PBEsol run on tetragonal ordered RbIn0.5Al0.5Se2 (I-42m) finished: lowest zone-center optical phonon frequency (negative if imaginary) = 58.74 cm-1, average electronic part of the relative permittivity = 5.341
HSE06@PBE run on rock-salt GaN (Fm-3m), -1.5% biaxial strain in the (001) plane (remark: doubtful: the step to a band edge, which was taken from another method's bands, may not hold here) finished: calculated bandgap = 1.4 eV [experiment: unstrained GaN (hexagonal, P63mc): band gap 3.44 eV (298 K)]
PBEsol+D3 run on SnSiO4 (P21212) (remark: doubtful: it includes the strain energy of another functional's geometry) finished: enthalpy of formation = -2.2 eV/atom
AM05 run on monoclinic Na2AgAl3O6 (sodium silver aluminum oxide) (C2/m), ordered C2/m structure with 67% unlike-atom pairs finished: calculated bandgap = 2.2 eV
PBE+D3(BJ) run on Ge2S3Se (P3m1) finished: enthalpy of formation = -0.3 eV/atom
r²SCAN+D3(BJ) run on trigonal MoSnSi (molybdenum tin silicide) (P3212) (remark: without LO-TO splitting) finished: top zone-centre optical mode = 342 cm-1
PET-OMat-S (machine-learned potential) run on orthorhombic intermetallic TiNbAl6 (Cmmm), -1.5% [100] uniaxial strain, lateral dimensions fixed finished: strain energy = 3.067 meV per atom, uniaxial tensile stress (negative in compression) = -4.240 GPa
WC run on TaNbC2 (P-6m2), +0.75% biaxial strain in the (0001) plane finished: calculated bandgap = 0.0 eV
PBE run on rhombohedral Fe3AlO6 (iron aluminum oxide) (R3), uniaxial strain ε = -1.6% along [0001] finished: net spin moment = 0.5 μ_B/atom
MACE-MPA-0 (machine-learned potential) run on Mg3Zn4O7 (R3m), R3m order with 29% unlike pairs finished: lowest zone-center optical phonon frequency (negative if imaginary) = 48.37 cm-1
PET-MAD-S 1.6 (machine-learned potential) run on Na2CdGe (F-43m) finished: longitudinal sound speed in the polycrystalline material = 3.535 km/s, transverse elastic wave velocity in the polycrystal = 1.989 km/s, Debye temperature derived from elastic moduli = 238.0 K
PBE run on CaCo2Ga3 (Cmcm) finished: net spin moment = 0.0 μ_B/atom